DFT results

- anatase TiO₂, substitutional N impurity at the O site, spin magnetic moments of 0 and 1 μB in charge states +1 and 0, respectively, metastable in charge state +1: hybrid DFT (HSE06) (remark: one charge is never the lowest (negative U); a lower electronic state was found; such barriers missed their lab check, and real ones can be far lower) classical electron capture barrier at charge +1 from the configuration coordinate diagram 0.98 eV, Marcus barrier for electron capture in charge state +1 1.24 eV